Calculated properties

reaction Al(iPr-amd)(CH3)* → Al(iPr-amd)* + CH3* on Al/Cu-terminated η2-CuAl(001) (axes b < c < a), iPr-amd: N,N'-diisopropylacetamidinate by harmonic transition-state theory on optB88-vdW//rev-vdW-DF2 (remark: the same calculation in rev-vdW-DF2 missed its lab check on barriers; the barrier may be far too high, as the path may not begin at the reactant's lowest pose) → log10 of the forward rate constant in s⁻¹ (200 °C) 2.4, log10 of the forward rate constant in s⁻¹ (300 °C) 4.8, log10 of the forward rate constant in s⁻¹ (400 °C) 6.4, log10 of the backward rate constant in s⁻¹ (300 °C, per site at unit coverages) 8.5
cubic Sc2O3 in Ia-3, Ir on Sc's site, on the 8a site with 6 O neighbours at a mean 2.12 Å by HSE06 → distance from the Ir atom to its nearest neighbour, O (charge +3) 1.92 Å, displacement of the Ir atom from the lattice site (charge +3) 0.00 Å, distance from the Ir atom to its nearest neighbour, O (charge +2) 1.97 Å, displacement of the Ir atom from the lattice site (charge +2) 0.00 Å, distance from the Ir atom to its nearest neighbour, O (charge +1) 2.00 Å, displacement of the Ir atom from the lattice site (charge +1) 0.00 Å
amorphous In-Ga-Zn oxide (In:Ga:Zn = 3:2:1), O atom (of a hydroxyl; neighbours Ga at 1.85 Å (which has 4 O), Zn at 2.18 Å (5 O); H at 0.972 Å; 0.97 Å from the defect) at interstitial H (charge +1; as a hydroxyl; nearest metals Ga at 2.4 Å, Zn at 2.5 Å, Ga at 3.1 Å, In at 3.2 Å and Zn at 3.7 Å), 1 eV broadening, energy scale calibrated to ZnO's measured peak by r2SCAN with a full core hole (remark: not checked against measurements; a learned potential made the glass) → peak cross-section of the O K-edge absorption (the only peak) 1.73 Mb
bare (110) surface of rutile SnO2, reaction Sn* + Hdmae(g) → Sn(dmae)* + H* (on O) (dmae = 2-dimethylaminoethoxide) at a top Sn atom (originally bonded to 5 O), 1.29 nm² cell by r2SCAN+rVV10 (remark: not checked against measurements; a state may be metastable; sensitive to the slab's thickness) → reaction energy of the ligand's uptake -3.40 eV
amorphous phase of In-Ga-Zn-O with 2:3:1 cation stoichiometry, O atom (bonded to 1 In and 2 Ga; 2.99 Å from the defect) at interstitial H (charge -1; as H on metal; nearest metals In at 1.9 Å, In at 1.9 Å, In at 2.8 Å, Ga at 3.0 Å and Ga at 3.1 Å) by r2SCAN (remark: not checked against measurements; a learned potential made the glass; usually not the lowest form at this charge; includes a lasting rearrangement of the glass; without the cell's charged background, about 0.2 eV higher per unit of positive charge; with the core hole its sign may differ) → initial-state O 1s binding-energy shift (relative to its element's mean in the defect-free film) -0.36 eV, initial-state O 1s binding-energy shift (relative to the same atom without the defect) -0.10 eV
luzonite Ga3AlAs4 in P-43m, #215, Nb at the Ga position (Nb_Ga), an ordered alloy by DD-RSH-CAM → zero phonon line (electron capture at charge +1) 1.49 eV, relaxation energy (electron capture at charge +1) 0.13 eV, mean phonon energy (electron capture at charge +1) 30 meV, lower bound on the Huang Rhys factor (electron capture at charge +1) 4.5, classical barrier to nonradiative capture (electron capture at charge +1) 3.40 eV, emission peak if radiative (electron capture at charge +1) 1.35 eV
Sn–N bond cleavage in SnF3-NHSn(OH)3 (a cluster model of an oxidized tin nitride surface) by HCl in aqueous solution, 3 further explicit waters, etchant at 1 mol/L, its parts already together, a path on which the metal first binds the new group by ωB97M-V/C-PCM//B3LYP-D4 (remark: this method missed its lab check; the change with temperature is unreliable; rough, as its top isn't a saddle; the metal has fewer neighbors than in many solids, so may react far more easily than its film; the metal may hold too few waters; ωB97M-V's barriers on metals are below measured ones; forms with a further bridge, which can be much lower, were left out) → log10 of the Eyring rate per bond in s⁻¹ (80 °C, 1 mol/L of preassociated etchant) -2.4
gaseous MoCl5(py), name: pentachloro(pyridine)molybdenum by binary-encounter-Bethe (BEB) theory on G0W0 levels//ωB97X-D3(BJ) (remark: not checked against measurements) → peak total electron-impact ionization cross section 36.1 Å², electron energy at the peak of the ionization cross section 70 eV